PBEsol gives Nb5Cu (P4/mmm) a bulk elastic modulus of 184 GPa.

PBEsol gives ZrTaIr₆ intermetallic (P4/mmm, no. 123) a bulk elastic modulus of 325 GPa.

PBEsol gives Sc₆Pt₄AlGa intermetallic (C2/m, no. 12) a bulk elastic modulus of 118 GPa.

PBEsol gives lithium silver scandium oxide (LiAg₂Sc₃O₆) (C2/m, no. 12) a bulk elastic modulus of 126 GPa.

PBEsol gives Ca2AgAl7 (P4mm) a bulk elastic modulus of 66 GPa.

PET-OMAD-S (machine-learned potential) predicts that CuMg2GaS4 (I-4) has a bulk elastic modulus of 68 GPa.

SevenNet-0 (machine-learned potential) predicts that GeTiN₂O (I4mm, no. 107) has a bulk elastic modulus of 156 GPa.

PBEsol gives IrCuZn4 (P4/mmm) a bulk elastic modulus of 101 GPa.

SevenNet-l3i5 (machine-learned potential) predicts that zinc zirconium oxide (Zn₂ZrO₄) (Pbam, no. 55) has a bulk elastic modulus of 149 GPa.

GFN1-xTB (tight binding) predicts that WSi₃C₄ (Amm2, no. 38) has a bulk elastic modulus of 191 GPa.

PET-OMat-S (machine-learned potential) predicts that barium palladium phosphide (Ba₂Pd₃P) (Pmm2, no. 25) has a bulk elastic modulus of 53 GPa.

PET-OMAD-S (machine-learned potential) predicts that defect chalcopyrite CdAl₂S₄ has a bulk elastic modulus of 41 GPa. Experiment gives it a bulk modulus of 44.6 GPa (defect chalcopyrite, second-order Birch-Murnaghan fit, high-pressure X-ray diffraction).